Simulation summary

tetragonal (P42/nmc) ZrO2 with Sr on 3.12% of the cation sites and Mo on 3.12% of the cation sites (stress-free, one quasi-random Zr30SrMoO64 cell) was studied in HSE06 on r2SCAN+rVV10 geometries (remark: not checked against measurements), where its shift of the highest occupied level from its position in the polar Pca2_1 phase, using anion alignment equals -0.16 eV and its conduction band minimum relative to that of the polar Pca21 phase (aligned at the anions) equals 0.44 eV.